First-principles data

compound	symmetry	theory	V/N [Å3/atom]
orthorhombic HfNbTiN3	Imm2, no. 44	vdW-DF-C09	11